{"compound": "In₂GaV₃C₃Ge₃", "system": "sheet", "method": "r2SCAN", "mean nearest-neighbor separation [Å]": 2.280, "distance between the outermost atomic planes [Å]": 4.995, "cell parameter a [Å]": 5.077, "mean interatomic distance between indium and its 9 nearest neighbouring atoms [Å]": 2.954, "mean interatomic distance between gallium and its 9 nearest neighbouring atoms [Å]": 2.871}
{"compound": "YNi₂Cu₄", "system": "(101) film, ~8 Å thick, indexed on the ordered crystal's axes, outermost Cu replaced by Au", "method": "PBEsol", "mean nearest-neighbor separation [Å]": 2.430, "distance between the outermost atomic planes [Å]": 6.610, "nearest-neighbor distance between a substituted site and the rest of the film [Å]": 2.498}
{"compound": "RbIrPoO₆ (11-20) surface", "space_group": "P312, No. 149", "system": "5.5 Å slab", "method": "r2SCAN", "remark": "doubtful", "mean nearest-neighbor separation [Å]": 1.945, "height difference between the highest and lowest nuclei in the film [Å]": 4.384, "shortest interatomic contact [Å]": 1.728}
{"compound": "Sc₄Co (101) surface", "space_group": "I4/m, No. 87", "system": "5.9 Å slab", "method": "PBEsol", "mean nearest-neighbor separation [Å]": 2.476, "height difference between the highest and lowest nuclei in the film [Å]": 4.536, "shortest interatomic contact [Å]": 2.379}
{"compound": "MnAlSi (110) surface", "space_group": "I4mm, No. 107", "system": "8.5 Å slab", "method": "PBEsol", "mean nearest-neighbor separation [Å]": 2.427, "height difference between the highest and lowest nuclei in the film [Å]": 6.502, "shortest interatomic contact [Å]": 2.357}
{"compound": "V₄Mo", "system": "(0001) film, ~9 Å thick ({111} of the parent cubic lattice), outermost V replaced by Ta", "method": "PBEsol", "mean nearest-neighbor separation [Å]": 2.524, "distance between the outermost atomic planes [Å]": 7.698, "nearest-neighbor distance between a substituted site and the rest of the film [Å]": 2.583}
{"compound": "ordered ZrIn₀.₅Al₀.₅ (100) surface", "space_group": "I-4m2, No. 119", "system": "8.3 Å slab", "method": "r2SCAN", "mean nearest-neighbor separation [Å]": 2.894, "height difference between the highest and lowest nuclei in the film [Å]": 6.648, "shortest interatomic contact [Å]": 2.833}
{"compound": "LaIrAuGa₂ (100) surface", "space_group": "P4/nmm, No. 129", "system": "4.3 Å slab", "method": "r2SCAN", "mean nearest-neighbor separation [Å]": 2.565, "height difference between the highest and lowest nuclei in the film [Å]": 2.734, "shortest interatomic contact [Å]": 2.464}
{"compound": "ZnAl₂Se₄ (101) surface", "space_group": "I-42m, No. 121", "system": "4.9 Å slab", "method": "HSE06", "mean nearest-neighbor separation [Å]": 2.393, "height difference between the highest and lowest nuclei in the film [Å]": 3.479, "shortest interatomic contact [Å]": 2.345}
{"compound": "Sc4CoCu3", "space_group": "P4/mmm", "system": "(110) surface, 8.9 Å film", "method": "PBEsol", "mean nearest-neighbor separation [Å]": 2.589, "height difference between the highest and lowest nuclei in the film [Å]": 6.992, "shortest interatomic contact [Å]": 2.450}
{"compound": "MgAuZn₂ (100) surface", "space_group": "I4/mmm, No. 139", "system": "8.1 Å slab", "method": "r2SCAN", "mean nearest-neighbor separation [Å]": 2.697, "height difference between the highest and lowest nuclei in the film [Å]": 6.354, "shortest interatomic contact [Å]": 2.652}
{"compound": "Pb₂SnS₂Te (10-10) surface", "space_group": "P-3m1, No. 164", "system": "14.8 Å slab", "method": "HSE06", "mean nearest-neighbor separation [Å]": 2.789, "height difference between the highest and lowest nuclei in the film [Å]": 13.81, "shortest interatomic contact [Å]": 2.595}
{"compound": "Hf₄C₂AsS (11-20) surface", "space_group": "P-6m2, No. 187", "system": "8.4 Å slab", "method": "r2SCAN", "mean nearest-neighbor separation [Å]": 2.317, "height difference between the highest and lowest nuclei in the film [Å]": 7.611, "shortest interatomic contact [Å]": 2.176}
{"compound": "SrFeCoSi₂ (100) surface", "space_group": "I-4m2, No. 119", "system": "9.9 Å slab", "method": "PBEsol", "mean nearest-neighbor separation [Å]": 2.403, "height difference between the highest and lowest nuclei in the film [Å]": 8.282, "shortest interatomic contact [Å]": 2.187}
{"compound": "La₆Te₃SeS₂ (010) surface", "space_group": "C2/m, No. 12", "system": "19.3 Å slab", "method": "r2SCAN", "mean nearest-neighbor separation [Å]": 3.011, "height difference between the highest and lowest nuclei in the film [Å]": 17.92, "shortest interatomic contact [Å]": 2.897}
{"compound": "CaYCu₂Ge₂ (11-20) surface", "space_group": "P-3m1, No. 164", "system": "8.4 Å slab", "method": "r2SCAN", "mean nearest-neighbor separation [Å]": 2.567, "height difference between the highest and lowest nuclei in the film [Å]": 6.277, "shortest interatomic contact [Å]": 2.364}
{"compound": "TaIrZn2", "space_group": "F-43m", "system": "(110) surface, 8.7 Å film", "method": "r2SCAN", "mean nearest-neighbor separation [Å]": 2.564, "height difference between the highest and lowest nuclei in the film [Å]": 7.787, "shortest interatomic contact [Å]": 2.525}
{"compound": "CaY3", "system": "(0001) film, about 11 Å thick ({0001} on the underlying hexagonal axes), with Sr for the outermost Ca", "method": "PBEsol", "mean nearest-neighbor separation [Å]": 3.457, "distance between the outermost atomic planes [Å]": 9.396, "nearest-neighbor distance between a substituted site and the rest of the film [Å]": 3.673}
{"compound": "In4AlAs5", "space_group": "I-4", "system": "(100) surface, 4.7 Å film", "method": "r2SCAN", "mean nearest-neighbor separation [Å]": 2.612, "height difference between the highest and lowest nuclei in the film [Å]": 3.721, "shortest interatomic contact [Å]": 2.489}
{"compound": "CaSn₂ (11-20) surface", "space_group": "R-3m, No. 166", "system": "8.8 Å slab", "method": "r2SCAN", "mean nearest-neighbor separation [Å]": 2.984, "height difference between the highest and lowest nuclei in the film [Å]": 6.591, "shortest interatomic contact [Å]": 2.850}
{"compound": "Ta₃WMo₂", "system": "(100) film, ~9 Å thick, indexed on the ordered crystal's axes, outermost Mo replaced by Nb", "method": "PBEsol", "mean nearest-neighbor separation [Å]": 2.724, "distance between the outermost atomic planes [Å]": 6.920, "nearest-neighbor distance between a substituted site and the rest of the film [Å]": 2.752}
{"compound": "La₂YSc (11-20) surface", "space_group": "R3m, No. 160", "system": "7.0 Å slab", "method": "r2SCAN", "mean nearest-neighbor separation [Å]": 3.357, "height difference between the highest and lowest nuclei in the film [Å]": 5.816, "shortest interatomic contact [Å]": 3.171}
{"compound": "ordered PbS₀.₆Se₀.₄ (110) surface", "space_group": "I4/mmm, No. 139", "system": "6.0 Å slab", "method": "HSE06", "mean nearest-neighbor separation [Å]": 2.700, "height difference between the highest and lowest nuclei in the film [Å]": 2.835, "shortest interatomic contact [Å]": 2.645}
{"compound": "ordered In₀.₅Ga₀.₅Cl₃", "system": "sheet", "method": "HSE06", "mean nearest-neighbor separation [Å]": 2.398, "distance between the outermost atomic planes [Å]": 2.781, "cell parameter a [Å]": 6.305, "mean interatomic distance between indium and its 6 nearest neighbouring atoms [Å]": 2.527, "mean interatomic distance between gallium and its 6 nearest neighbouring atoms [Å]": 2.380}
{"compound": "MgAg₂Cu (100) surface", "space_group": "I4/mmm, No. 139", "system": "10.0 Å slab", "method": "r2SCAN", "mean nearest-neighbor separation [Å]": 2.745, "height difference between the highest and lowest nuclei in the film [Å]": 8.278, "shortest interatomic contact [Å]": 2.688}
{"compound": "In₂Ga₂N₃As (11-20) surface", "space_group": "R3m, No. 160", "system": "3.5 Å slab", "method": "r2SCAN", "mean nearest-neighbor separation [Å]": 1.965, "height difference between the highest and lowest nuclei in the film [Å]": 3.130, "shortest interatomic contact [Å]": 1.836}
{"compound": "CaMg₄Ag₂ (001) surface", "space_group": "P4₂/mnm, No. 136", "system": "11.3 Å slab", "method": "r2SCAN", "mean nearest-neighbor separation [Å]": 2.846, "height difference between the highest and lowest nuclei in the film [Å]": 9.114, "shortest interatomic contact [Å]": 2.758}
{"compound": "YSc2CuAl3Ge2", "space_group": "Amm2", "system": "(010) surface, 11.8 Å film", "method": "r2SCAN", "mean nearest-neighbor separation [Å]": 2.641, "height difference between the highest and lowest nuclei in the film [Å]": 10.45, "shortest interatomic contact [Å]": 2.531}
{"compound": "WSi (110) surface", "space_group": "P4/nmm, No. 129", "system": "11.2 Å slab", "method": "r2SCAN", "mean nearest-neighbor separation [Å]": 2.551, "height difference between the highest and lowest nuclei in the film [Å]": 9.166, "shortest interatomic contact [Å]": 2.519}
{"compound": "Sr₅Ga₂ (001) surface", "space_group": "C2/c, No. 15", "system": "12.1 Å slab", "method": "r2SCAN", "mean nearest-neighbor separation [Å]": 3.218, "height difference between the highest and lowest nuclei in the film [Å]": 11.04, "shortest interatomic contact [Å]": 3.023}
{"compound": "NaBeP", "space_group": "P63/mmc", "system": "(11-20) surface, 9.2 Å film", "method": "HSE06", "mean nearest-neighbor separation [Å]": 2.298, "height difference between the highest and lowest nuclei in the film [Å]": 7.759, "shortest interatomic contact [Å]": 1.953}
{"compound": "SrCa₃Rh (001) surface", "space_group": "P-1, No. 2", "system": "21.1 Å slab", "method": "r2SCAN", "mean nearest-neighbor separation [Å]": 2.826, "height difference between the highest and lowest nuclei in the film [Å]": 20.82, "shortest interatomic contact [Å]": 2.620}